r²SCAN+rVV10 predicts that antipolar orthorhombic Hf0.5Zr0.5O2 (Pbca) with 3.12% C substitution on the anion sublattice and 3.12% compensating vacancies on the O sublattice (stress-free, one quasi-random Hf16Zr16C2O60 cell) has a Bader charge of Hf (average) of 2.70 e, a Bader charge of Zr (average) of 2.64 e, a Bader charge of O (average) of -1.36 e and a Bader charge of C (average) of -1.95 e.